Computed values

Calculations on Al on Ga's site with added H near the interface of amorphous SiO2 on amorphous InGaZnO4 (model 2) (2.3 Å into the amorphous InGaZnO4 from interface 1) with HSE06 (remark: one site in one model; not checked against measurements) yield an energy of reaction for passivation, atoms referenced to H2 molecules, Fermi energy at midgap of a-InGaZnO4 (negative = exothermic) of -1.82 eV.
With r²SCAN, we obtain for substitutional tin (Sn_Ga) with additional hydrogen near the a-Al2O3/a-InGaZnO4 heterointerface (within non-crystalline InGaZnO4, 0.6 Å from interface no. 1) (remark: one site in one model; not checked against measurements) an energy of reaction for passivation, atoms referenced to H2 molecules, Fermi energy at midgap of a-InGaZnO4 (negative = exothermic) of -1.61 eV.